Sn2NaSbCl8 [P2/m] / r²SCAN+rVV10 / formation energy -1.3 eV/atom
K2MgPuO6 [Fm-3m] / r²SCAN / formation energy -2.2 eV/atom